Calculated properties

[r2SCAN meta-GGA] BeB12H12 in No. 84: K0 = 27 GPa
[r2SCAN meta-GGA] Y3SbO7 in Cmcm: K0 = 170 GPa